According to learned potential, on a structure that it relaxed and DFT didn't, the (110) surface of MgFeIr2 in Fm-3m (slab: large) has an E_ads(N) from an ML potential on its own relaxed geometry without DFT relaxation of -0.45 eV, an E_ads(O) from an ML potential on its own relaxed geometry without DFT relaxation of -0.19 eV and a MLIP-predicted adsorption energy difference (N minus O) at the MLIP-optimized geometry without DFT reoptimization of -0.27 eV.
According to learned potential, on a structure that it relaxed and DFT didn't, a (112)-oriented Ir5Ni2Co surface in P-4m2, No. 115 (slab: large) has an E_ads(N) from an ML potential on its own relaxed geometry without DFT relaxation of -0.26 eV, an E_ads(O) from an ML potential on its own relaxed geometry without DFT relaxation of 0.37 eV and a MLIP-predicted adsorption energy difference (N minus O) at the MLIP-optimized geometry without DFT reoptimization of -0.63 eV.
According to learned potential, on a structure that it relaxed and DFT didn't, a (103)-oriented IrOs surface in P4/mmm, No. 123 (slab: large) has an E_ads(N) from an ML potential on its own relaxed geometry without DFT relaxation of -0.95 eV, an E_ads(O) from an ML potential on its own relaxed geometry without DFT relaxation of -0.20 eV and a MLIP-predicted adsorption energy difference (N minus O) at the MLIP-optimized geometry without DFT reoptimization of -0.74 eV.
At the learned potential, on a structure that it relaxed and DFT didn't level, a (010)-oriented HfSm2N3 surface in Fddd, No. 70 shows an E_ads(N) from an ML potential on its own relaxed geometry without DFT relaxation of 0.20 eV.
According to learned potential, on a structure that it relaxed and DFT didn't, a (010)-oriented Cu2NiLa2 surface in Cmcm, No. 63 has an E_ads(N) from an ML potential on its own relaxed geometry without DFT relaxation of -1.19 eV.